{"compound": "TaC", "space_group": "Fm-3m, No. 225", "system": "I trapped at a vacancy of Ta, I adjacent to 6 C", "method": "r2SCAN", "I LVM energy (lowest of 3 modes, fixed host) [meV]": 22, "second-lowest of the three local vibrational mode energies of I (host atoms fixed) [meV]": 22, "highest I vibrational frequency ħω in the rigid-lattice approximation [meV]": 22}